DFT results

Compound; Symmetry; System; Method; Remark; Result
PtNi3Al4; I4/mmm; (100) surface, 6.2 Å film; HISS; doubtful; DOS near EF (about ±0.2 eV) 0.322 states/eV per atom
CaMgTi2O6; R3, rhombohedral; gallium substituting for magnesium (GaMg), 1 of 4 replaced; r2SCAN+D3(BJ)-ATM; -; energy of substitution 3.75 eV
Bi3SbO7; P-1, triclinic; cadmium substituting for bismuth (CdBi) (6-fold site), 1 of 12 replaced; DFT-r2SCAN; -; "total spin moment per cell 1 Bohr magnetons; largest single-site spin moment (m_max) 0.143 Bohr magnetons"
(1 0 0) PdPtGe surface; I-4m2, tetragonal; 7.9 Å thin film; DFT-r2SCAN; -; E_vac − EF 4.94 eV
Cu2SiS3; -; film with its surfaces parallel to the (010) planes, thickness: approx. 11 Å, indexing: ordered cell; WC; -; computed direct band gap 0.326 eV
AuInBi; P3m1, trigonal; zinc substituting for indium (ZnIn) (site 1 of 3), 1 of 12 replaced; DFT-PBEsol; -; DOS near EF (about ±0.4 eV) 0.387 states/eV per atom
Sc4GaC2Bi; P-6m2, hexagonal; -; DFT-r2SCAN; -; "a-axis length 3.389 Å; c lattice constant 14.48 Å; theoretical density 5.560 g cm⁻³; ⟨dNN⟩ 2.492 Å; separation of the closest pair of atoms 2.257 Å"
(11-20) SrCa2Zn2Si2 surface; R-3m, rhombohedral; 10.4 Å thin film; DFT-r2SCAN; -; computed E_gap 0.00 eV
ZrTi2V2N5; I4/mmm, tetragonal; -; PET-OMat-S (machine-learned potential); -; volume per atom 9.9 Å3/atom
PdAl2; Fm-3m; (110) surface, 14.6 Å film; DFT-HSE06; -; E_vac − EF 4.45 eV
YMn2Pd9; P4/mmm; Zn substituting for Pd (site 2 of 4), 1 in 18; DFT-r2SCAN; not the ground state; "DOS near EF (about ±0.4 eV) 0.577 states/eV per atom; spin polarization near EF -4.70 %; total spin moment per cell 18.24 Bohr magnetons; largest single-site spin moment (m_max) 4.263 Bohr magnetons"
BaAgI3; C2/m; neutral I vacancy (next to 2 Ag), 30-atom cell; DFT-HSE06; doubtful; total spin moment per cell 1 Bohr magnetons